Computed values

compound	symmetry	theory	result
KCr5S8	#12	r²SCAN	conduction-band effective mass at 23° from [101] 0.94 m₀; electron effective mass along b 2.3 m₀
SrCaCuGe2Si	#69	r²SCAN	4d-projected local density of states at the Fermi level per eV per strontium atom 0.22; 3d-projected local density of states at the Fermi level per eV per calcium atom 0.13; 3d-projected local density of states at the Fermi level per eV per copper atom 0.035; 4s-projected local density of states at the Fermi level per eV per germanium atom 0.003; 4p-projected local density of states at the Fermi level per eV per germanium atom 0.15; 3p-projected local density of states at the Fermi level per eV per silicon atom 0.11